First-principles data

We ran r²SCAN on the neutral point defect Zr_{Pd} in tetragonal ZrTi2PdO (I4/mcm, No. 140) (30-atom supercell) and found that its mean outward shift of the defect site's first shell of neighbours is 0.032 Å and its largest shift of a host atom is 0.071 Å.